DFT results

crystal, space group, theory, remark, energy of mixing from Ni4TiSi3 and Pt4TiSi3 in the Cmm2 structure [meV/atom]
orthorhombic NiPt3TiSi3, "Cmm2, No. 35", HSE03, doubtful: it includes the strain energy of another functional's geometry, 12.04